Calculated properties

## Na3Mg(CO3)(PO4) [P21/m]
DFT (r2SCAN) results
mean phonon frequency (Na): 187 cm-1
mean phonon frequency (Mg): 325 cm-1
mean phonon frequency (C): 1013 cm-1
mean phonon frequency (P): 651 cm-1
mean phonon frequency (O): 500 cm-1

## monoclinic Au$_{2}$NiF$_{8}$ [#14]
r²SCAN+U results
mean phonon frequency (Ni): 223 cm-1
mean phonon frequency (Au): 148 cm-1
mean phonon frequency (F): 325 cm-1

## monoclinic Sb$_{2}$Te$_{3}$ [#12]
r²SCAN+rVV10 results
mean phonon frequency (Sb): 94 cm-1
mean phonon frequency (Te): 90 cm-1

## rhombohedral InCoSr$_{3}$O$_{6}$ [#167]
r²SCAN+U results
mean phonon frequency (Sr): 152 cm-1
mean phonon frequency (Co): 329 cm-1
mean phonon frequency (In): 177 cm-1
mean phonon frequency (O): 402 cm-1

## tetragonal Bi$_{3}$Sr$_{6}$O$_{2}$ [#139]
r²SCAN+rVV10 results
mean phonon frequency (Sr): 113 cm-1
mean phonon frequency (Bi): 68 cm-1
mean phonon frequency (O): 287 cm-1

## Ba4Nb3O10 [I4/mmm]
DFT (r2SCAN) results
mean phonon frequency (Ba): 105 cm-1
mean phonon frequency (Nb): 241 cm-1
mean phonon frequency (O): 379 cm-1

## Rb2PdC2 [P-3m1]
DFT (r2SCAN) results
mean phonon frequency (Rb): 69 cm-1
mean phonon frequency (Pd): 125 cm-1
mean phonon frequency (C): 606 cm-1

## orthorhombic SO$_{2}$ [#41]
r²SCAN+rVV10 results
mean phonon frequency (S): 386 cm-1
mean phonon frequency (O): 410 cm-1

## hexagonal LaSeF [#194]
DFT (r2SCAN) results
mean phonon frequency (La): 117 cm-1
mean phonon frequency (Se): 126 cm-1
mean phonon frequency (F): 265 cm-1

## Li2C2O2N8·4H2O [P-1]
r²SCAN+rVV10 results
mean phonon frequency (Li): 330 cm-1
mean phonon frequency (C): 949 cm-1
mean phonon frequency (O): 410 cm-1
mean phonon frequency (N): 749 cm-1
mean phonon frequency (H): 1697 cm-1

## tetragonal NbAlO$_{4}$ [#109]
DFT (r2SCAN) results
mean phonon frequency (Al): 375 cm-1
mean phonon frequency (Nb): 237 cm-1
mean phonon frequency (O): 472 cm-1

## hexagonal ZnPdPr [#189]
DFT (r2SCAN) results
mean phonon frequency (Pr): 97 cm-1
mean phonon frequency (Pd): 98 cm-1
mean phonon frequency (Zn): 112 cm-1